Simulation summary

AuAg5Mg3Ca3 (Cm)
functional: hybrid DFT (HSE06)
theoretical band gap: 0.0 eV

Pt2CuNi3 (C2/m)
functional: SevenNet-0 (machine-learned potential)
E_f: 0.0 eV atom⁻¹